Simulation summary

Na2AgAsS4 (I-4), (100) surface, 3.5 Å film
functional: GGA-PBEsol
electron affinity: 3.95 eV

As1 Ru1 Sb1 (010) (P2₁/c), t_film = 12.8 Å
functional: HISS+SOC
electron affinity: 4.62 eV

ZnSe (zinc selenide) (Pmmn), (010) surface, t_film = 12.3 Å
functional: HSE
electron affinity: 3.50 eV
expt.: ZnSe (F-43m): electron affinity = 4.06 eV

Ba3Sc2Bi4 (C2/m), (010) surface, 9.9 Å film
functional: r²SCAN
electron affinity: 2.98 eV

high-pressure uranium trioxide (100), t_film = 13.0 Å
functional: HLE16
electron affinity: 7.55 eV

In3AlP4 (R-3m), (11-20) surface, 3.8 Å film
functional: r²SCAN
electron affinity: 4.61 eV

Al2 S2 Se1 (C2/m), 2D slab, 1 monolayer
functional: r²SCAN+D3(BJ)
remark: doubtful
electron affinity: 3.15 eV

TiSn2S6 (R-3), sheet, 2 layers
functional: r²SCAN+rVV10
remark: doubtful: the cells may differ in a second way, such as a distortion that only some of them made, so their differences needn't come from the stated change
electron affinity: 6.27 eV

Au1 Cu1 Rb2 Te2 (100) (C2/m), t_film = 8.0 Å
functional: LDA
electron affinity: 2.30 eV

HfZrTi2S8 (C2/m), sheet, 1 layer
functional: HSE06+D3
electron affinity: 5.43 eV

In2SeS (Imm2), sheet, 2 layers
functional: HISS
electron affinity: 4.27 eV

ZrSnO4 (I-4m2), (100) surface, 9.9 Å film
functional: LDA
electron affinity: 4.34 eV